Computed values

compound; symmetry; case; method; remark; result
the reaction CHCHCCCHCHC* → CCHCHCC* + C2H2* on Ir(100); -; -; optB88-vdW//rev-vdW-DF2; not checked against measurements; reaction energy relative to isolated adsorbed species, without coadsorbate interactions -0.06 eV
zinc-blende GaP; -; As in an interstitial position (Asᵢ), net charge -1 e; PBEsol (partly with r²SCAN force constants) + T-matrix; "not checked against measurements; the defect's scattering is probably a little low; a charged defect's resonance can depend on the cell's size; from a small supercell, whose images affect the defect strongly"; lowest resonance frequency in phonon scattering from the phase shifts, including broad resonances 1.4 THz
(110) facet of NiF₂; -; reaction Ni* + 2 F* + 2 C2H6(g) → Ni vacancy + Ni(C2H5)2(g) + 2 HF(g) at a top Ni atom (originally bonded to 5 F), simulation cell with a 1.20 nm² cross-section parallel to the surface; HSE06-D3(BJ)//r²SCAN+rVV10; r2SCAN+rVV10 missed its lab check on which materials etch; energy change of the overall reaction per etched atom 7.34 eV
RuAl; Pm-3m; dissolved In, rich limits set by the pure elements or spontaneous vacancies, ignoring other compounds; r2SCAN meta-GGA; "this method missed its lab check; this route is in doubt"; "equilibrium activation energy for diffusion by the Ru vacancy mechanism, relative to its most stable site (Ru-rich limit) 4.23 eV; Q (V_Al mechanism, equilibrium, Ru-rich, from the most stable site) 5.51 eV; Q (V_Ru mechanism, equilibrium, Al-rich, from the most stable site) 2.50 eV; equilibrium activation energy for diffusion by the Al vacancy mechanism, relative to its most stable site (Al-rich limit) 9.47 eV"
dried amorphous SiO2, with strained, exposed Si and 1.4 free OH per nm²; -; "C atom (bonded to 2 H, N and C; one of 4 alike) of intact adsorbed SiH2(NEt2)2, coverage 0.69 per nm²"; r²SCAN on r²SCAN+rVV10 geometries; "one small patch, and a learned potential made the glass; the surface is metastable, as it has a lower form; at best metastable, as a reacted form is lower"; "Bader charge on C in the ground state 0.40 e; net Bader charge of the core-ionized carbon atom, core-hole charge included -0.75 e; screening electrons gained by the adsorbate with the core hole (Bader count, which overstates charge transfer) 0.07; range of initial-state C 1s core-level shifts among like atoms (max − min) 0.42 eV"
TiO₂ glass; -; reaction Ti-O + CH3OH → Ti-OCH3 + H-O of one molecule with one Ti-O bond, single typical site: bond length 1.96 Å, Ti under attack with 6 O neighbors, departing O with 3 Ti neighbors and angles to the bond of 99° and 102°; r²SCAN+rVV10; "a learned potential made the glass; the attacked bond doesn't fully break"; "theoretical transition-state band gap at Γ 2.52 eV; theoretical Γ-point band gap of the product supercell 2.78 eV"
HF/H₃PO₄ attack on the Si–N bond of Si(OSiH₃)(NH₂)₂–NHSiH₃ (SiON cluster model) in water; -; associative reaction path, 1 M etchant as a preformed complex, 3 added explicit waters; PBE0-D3(BJ)/SMD//B3LYP-D4; this method missed its lab check; "Gibbs free energy of the fourth intermediate (adduct) relative to the separated reactants at 25 °C -104.4 kJ mol⁻¹; Gibbs free energy of the fifth transition state (Si–N bond cleavage) relative to the separated reactants at 25 °C -69.3 kJ mol⁻¹; Gibbs free energy change from the separated reactants to the product complex at 25 °C -89.1 kJ mol⁻¹"
Zn2SnO4 (P4122) with Mo on 3.12% of the Zn sites (7.7×10²⁰ cm⁻³); -; periodic array of neutral dopants, site beside 6 O, at the undoped r2SCAN lattice, no spin-orbit coupling; TASK on r²SCAN geometries; not checked against measurements; theoretical E_g (undoped host) 2.894 eV
cubic Y₂O₃; Ia3̄, cubic; Al-on-Y substitution complexed with a N-on-O substitution (AlY–NO), charge 0, spin 1/2, on the Y site with 6 O at a mean 2.28 Å, about C1 symmetry, nucleus: O with 4 Y at 2.22 to 2.31 Å, 4.69 Å from the atom with the most spin; r²SCAN on HSE06 geometries; -; Voronoi atomic spin population ρ 0.009 electrons
breakdown of C₂H₅ already adsorbed on rhodium (100) into CH₃* and CH₂*; -; -; RPBE//rev-vdW-DF2; -; transition-state energy relative to the adsorbed reactant 1.08 eV
alpha-Al₂O₃; -; Ga-on-Al substitution complexed with an Al vacancy (GaAl–VAl), charge -1, spin 1, about C1 symmetry, nucleus: O with 4 Al at 1.86 to 2.01 Å, 2.5 Å from the atom with the most spin; PBEsol on HSE06 geometries; the sign means little, as η is near 1; ¹⁷O quadrupole coupling constant -0.94 MHz
monoclinic HfO2; P21/c; La on Hf's site next to Ta on Hf's site, charge +1, spin 1/2, about C1 symmetry, nucleus: La with 7 O at 2.29 to 2.42 Å, part of the defect, 2.35 Å from the atom with the most spin; PBEsol on HSE06 geometries; -; Voronoi atomic spin population ρ 0.028 electrons
non-crystalline Ga-Zn oxide of metal composition Ga:Zn = 2:1; -; "Ga atom (bonded to 4 O; 3.93 Å from the defect) at an O vacancy with one H 4.1 Å away (charge -1; as H on metal; the missing O was bonded to 2 Ga and 1 Zn; the metals nearest to the vacant site are Zn at 1.3 Å, Ga at 1.4 Å, Ga at 2.5 Å, Ga at 3.3 Å and Ga at 3.7 Å)"; r2SCAN meta-GGA; "such values missed their lab check; a learned potential made the glass; metals trap two of the electrons; includes a lasting rearrangement of the glass"; "⁷¹Ga QCC (C_Q) -10.6 MHz; quadrupolar asymmetry parameter η_Q 0.45"
monoclinic ZrO2; P21/c; Mg on Zr's site next to Si on Zr's site, charge -2, atom: Mg with 7 O at 2.01 to 2.43 Å and 1 Si at 2.87 Å, part of the defect; PBEsol ΔSCF on r²SCAN geometries; "such values missed their lab check, which had only other elements; the frozen core may make Mg's shifts 10 to 20% too large"; Mg 2p core-level binding energy shift relative to substitutional Mg on the Zr site in charge state -2 0.02 eV
Si dangling bond (backed by three C) with B in place of the Si near the interface of nitrided SiO2 on the polar faces of 4H-SiC; -; interface 1, nitrided SiO₂ against the Si face ((0001)) of 4H-SiC, 0.7 Å into the 4H-SiC; HSE06 hybrid DFT; one site in one model; "total spin magnetisation in charge state -1 1 μB; distance from the B atom to its nearest bonded neighbor, C, in the -1 charge state 1.666 Å; q_IAO(B), charge state -1 -0.05 e; Hirshfeld spin on the main spin-bearing atom, B, q = -1 0.29 μB"
the aqueous cleavage of the Si-Si bond of SiF3-SiH2PH2 (a cluster model of phosphorus-doped silicon) by F⁻; -; 3 further explicit waters, etchant at 1 mol/L, associative path; PBE0-D3(BJ)/SMD//B3LYP-D4; this method missed its lab check; "Gibbs free energy of activation ΔG‡ at 25 °C for the greatest climb from the reactants or any previously reached minimum 67.4 kJ mol⁻¹; log₁₀(k_TST/s⁻¹) per bond (25 °C, [etchant] = 1 M) 1.0"
free-standing (1̄11) slab of monoclinic (P21/c) Hf₀.₅Zr₀.₅O₂ with 6 cation layers; -; Hf/Zr alternating planes, non-passivated, 2 Sc_Hf and 1 V_O in each 44 Å² cell, dopants placed in the second cation layer; PBEsol on r²SCAN+rVV10 geometries; "not checked against measurements; includes a move of the O vacancy to the surface"; "solution energy of Sc taking up bixbyite Sc₂O₃ and giving off monoclinic HfO₂ 0.413 eV per Sc; dopant-induced shift in the vacuum-level step ΔE_vac (dopant side minus far side) -0.61 eV"
non-crystalline Ga-Zn oxide of metal composition Ga:Zn = 1:1; -; "O atom (bonded to 1 Ga and 2 Zn; 3.73 Å from the defect) at an O vacancy (charge 0; the missing O was bonded to 1 Ga and 3 Zn; nearest metals Zn at 1.5 Å, Zn at 1.6 Å, Zn at 1.9 Å, Ga at 1.9 Å and Zn at 3.7 Å)"; r2SCAN meta-GGA; "such values missed their lab check; a learned potential made the glass"; "C_Q(¹⁷O) 5.89 MHz; quadrupolar asymmetry parameter η_Q 0.53"
hexagonal La2O3; P-3m1; Fe on La's site, net spin 6 μB at charge +1 and 5 μB at charge 0; HISS; such values missed their lab check; emission FWHM at 0 K for electron capture in charge state +1 0.48 eV
NO adsorbed on the Si/Ti-terminated Ti₅Si₃(0001) surface; -; -; detailed balance with unit sticking on optB88-vdW//rev-vdW-DF2; "the same calculation in rev-vdW-DF2 missed its lab check on binding energies; the program warned about an electronic state"; "log10 k_des(200 °C) in s⁻¹ -32.4; log10 k_des(300 °C) in s⁻¹ -23.8; log10 k_des(400 °C) in s⁻¹ -17.8"
amorphous In-Ga-Zn-O (In:Ga:Zn = 2:1:2); -; "Zn atom (bonded to 4 O; 3.55 Å from the defect) at an O vacancy (charge 0; the missing O was bonded to 3 In and 1 Zn; nearest metals In at 1.7 Å, Zn at 1.8 Å, In at 2.1 Å, In at 2.6 Å and Zn at 3.5 Å)"; r2SCAN meta-GGA; "such values missed their lab check; a learned potential made the glass"; "⁶⁷Zn quadrupole coupling C_Q (eQV_zz/h) 16.2 MHz; quadrupolar asymmetry parameter η_Q 0.62"
reaction Me-amd* → CH3CNCH3* + CH3N* on Al-terminated Ni2Al3(10-11); -; Me-amd: N,N'-dimethylacetamidinate; RPBE//rev-vdW-DF2; not checked against measurements; reaction energy relative to isolated adsorbed species, without coadsorbate interactions -0.17 eV
Ba/Ta co-doped orthorhombic Pbcn Hf₀.₅Zr₀.₅O₂ with 6.25% Ba and 12.5% Ta on the cation sites; -; zero external stress, random alloy modelled by one Hf₁₃Zr₁₃Ta₄Ba₂O₆₄ SQS; r2SCAN meta-GGA; not checked against measurements; E − E_Pca2_1 -24.4 meV per formula unit
a bilayer of GaSe-type GaInSe2 (Se-In-Ga-Se from the bottom) on ZrSe2 with its upper layer shifted 7/12 of the cell's long diagonal from AbC CaaC stacking; -; sites lettered from the bottom, anions in capitals, strained to a common lattice, AbC AbbA is at 1/3; r²SCAN+rVV10; not checked against measurements; "energy relative to AbC AbbA stacking 17.07 meV per unit cell; interlayer spacing d (between the facing atomic planes) 3.258 Å; out-of-plane potential difference (top minus bottom, in vacuum) 302.4 mV"